formula  space group  system  functional  remark  average volume per atom [Å³ per atom]
NaYRuH6  F-43m  -2.4% biaxial strain in the (111) plane  r2SCAN  -  9.2
manganese arsenide (MnAs2)  Pnnm, #58  -  HSE06  doubtful  19.8
KBrF2  P63/mmc, #194  -  r²SCAN+D3(BJ)  -  23.4
tantalum silicide (TaSi)  P213, #198  -  HSE06  -  15.7